Computed values

Crystal  Space group  System  Functional  Result
trigonal ordered In$_{0.25}$Ga$_{0.75}$S  #156  -  DFT (LDA)  direction-averaged hole mass m$_h$ (harmonic mean) 0.318 m₀
monoclinic LaTaO$_4$  #13  -1% uniaxial deformation along [001]  DFT-PBEsol  direction-averaged hole mass m$_h$ (harmonic mean) 1.808 m₀; energy difference ΔE with respect to the unstrained lattice 0.808 meV atom⁻¹; σ (uniaxial, tension positive) -1.835 GPa